{"formula": "Si", "case": "substitutional Nb atom, defect charge 0, total spin 1/2, point symmetry close to D2d", "xc": "PBEsol on HSE06 geometries", "net unpaired spin on all niobium atoms combined [electrons]": 0.67, "net unpaired spin on all silicon atoms combined [electrons]": 0.33}
{"formula": "alpha-quartz SiO2", "sg": "#154", "case": "Nb-on-Si substitution, charge state -1, total spin 1, approximate point group C2", "xc": "r2SCAN on HSE06 geometries", "net unpaired spin on all niobium atoms combined [electrons]": 1.52, "net unpaired spin on all oxygen atoms combined [electrons]": 0.45, "net unpaired spin on all silicon atoms combined [electrons]": 0.03}